Computed values

Cu (space group Fm-3m), Mo-Mo pair (Mo on Cu's site), supercell of 108 sites, pair distance 4.41 Å, ideal sites 4.37 Å apart, 2 shared host neighbours by r²SCAN -> Mo magnetic moment 0.00 μB